{"formula": "V_O defect in the vicinity of the polar-face 4H-SiC/nitrided SiO2 interface", "case": "Si-face 4H-SiC(0001) with nitrided SiO2, site bonded to 2 Si in the amorphous SiO2, 5.5 Å from interface 1", "xc": "HSE", "remark": "one site in one model; a metastable level; not converged with the cell's size; this method missed its lab check", "transition level above valence band of 4H-SiC (+2/+1) [eV]": 1.00, "transition level below conduction band of 4H-SiC (+2/+1) [eV]": 2.13, "transition level above valence band of amorphous SiO2 (+2/+1) [eV]": 3.51, "transition level below conduction band of amorphous SiO2 (+2/+1) [eV]": 3.96}